Calculated properties

Compound; Symmetry; Case; Functional; ΔE_f [eV]
Zn7Al intermetallic; P-6m2; Va_Al^{0}, 48-atom cell, Zn-rich; GGA-PBEsol; 0.42